Computed values

Calculations on gaseous Si(OMe)3(Me-amd) (name: (N,N'-dimethylacetamidinato)trimethoxysilane) with G0W0@ωB97X-D3(BJ)//ωB97X-D3(BJ) (remark: not checked against measurements) yield a negative of the energy of occupied level 30 relative to vacuum, counted from the highest, degenerate levels grouped of 29.1 eV, a negative of the energy of occupied level 31 relative to vacuum, counted from the highest, degenerate levels grouped of 30.5 eV and a negative of the energy of occupied level 32 relative to vacuum, counted from the highest, degenerate levels grouped of 31.4 eV.